Calculated properties

Task: estimate the a fit to the RPA's screening (on r2SCAN's bands) result for NaBC5 [No. 187].
Answer: inverse range of the screening 1.17 Å⁻¹

Q: What does a fit to the RPA's screening (on r2SCAN's bands) give for ZrAl3ZnN5 [No. 186]?
A: The inverse range of the screening is 1.38 Å⁻¹.

Q: What does a fit to the RPA's screening (on r2SCAN's bands) give for SnHfO4 [No. 13]?
A: The inverse range of the screening is 1.46 Å⁻¹.

Q: What does a fit to the RPA's screening (on r2SCAN's bands) give for Cd4Te3Se [No. 215]?
A: The inverse range of the screening is 1.14 Å⁻¹.

Q: What does a fit to the RPA's screening (on r2SCAN's bands) give for calcium-ferrite-type Ga2CaO4?
A: The inverse range of the screening is 1.49 Å⁻¹.

Task: estimate the a fit to the RPA's screening (on r2SCAN's bands) result for SnF3 [R-3].
Answer: inverse range of the screening 1.29 Å⁻¹

Q: What does a fit to the RPA's screening (on r2SCAN's bands) give for Mg4Si3As6Te [No. 146]?
A: The inverse range of the screening is 1.15 Å⁻¹.

Q: What does a fit to the RPA's screening (on r2SCAN's bands) give for Be5HgI12 [No. 1]?
A: The inverse range of the screening is 1.10 Å⁻¹.

Task: estimate the a fit to the RPA's screening (on r2SCAN's bands) result for chalcopyrite ZnGeAs2 [I-42d].
Answer: inverse range of the screening 1.20 Å⁻¹

Q: What does a fit to the RPA's screening (on r2SCAN's bands) give for SbBO6Te [No. 4]?
A: The inverse range of the screening is 1.36 Å⁻¹.

Task: estimate the a fit to the RPA's screening (on r2SCAN's bands) result for SrHgO2 [R-3m].
Answer: inverse range of the screening 1.30 Å⁻¹

Q: What does a fit to the RPA's screening (on r2SCAN's bands) give for ZnAl2GeN4 [P-42m]?
A: The inverse range of the screening is 1.42 Å⁻¹.

Task: estimate the a fit to the RPA's screening (on r2SCAN's bands) result for Au2HgO4 [No. 88].
Answer: inverse range of the screening 1.41 Å⁻¹

Task: estimate the a fit to the RPA's screening (on r2SCAN's bands) result for YSF [No. 187].
Answer: inverse range of the screening 1.37 Å⁻¹

Q: What does a fit to the RPA's screening (on r2SCAN's bands) give for BiAsO3 [P21]?
A: The inverse range of the screening is 1.32 Å⁻¹.

Task: estimate the a fit to the RPA's screening (on r2SCAN's bands) result for TiAlYSrO6 [No. 146].
Answer: inverse range of the screening 1.48 Å⁻¹

Q: What does a fit to the RPA's screening (on r2SCAN's bands) give for SnGeS2 [No. 31]?
A: The inverse range of the screening is 1.24 Å⁻¹.

Task: estimate the a fit to the RPA's screening (on r2SCAN's bands) result for Al2O3 [No. 60].
Answer: inverse range of the screening 1.50 Å⁻¹

Task: estimate the a fit to the RPA's screening (on r2SCAN's bands) result for Al13ScN14 [No. 143].
Answer: inverse range of the screening 1.38 Å⁻¹

Task: estimate the a fit to the RPA's screening (on r2SCAN's bands) result for BiTlO2 [No. 15].
Answer: inverse range of the screening 1.20 Å⁻¹

Q: What does a fit to the RPA's screening (on r2SCAN's bands) give for GaBeBSe4 [No. 82]?
A: The inverse range of the screening is 1.26 Å⁻¹.

Task: estimate the a fit to the RPA's screening (on r2SCAN's bands) result for BeSnP2O8 [No. 5].
Answer: inverse range of the screening 1.46 Å⁻¹

Task: estimate the a fit to the RPA's screening (on r2SCAN's bands) result for Al2BeGeN4 [No. 121].
Answer: inverse range of the screening 1.43 Å⁻¹

Task: estimate the a fit to the RPA's screening (on r2SCAN's bands) result for Cs3SbF6 [No. 146].
Answer: inverse range of the screening 1.30 Å⁻¹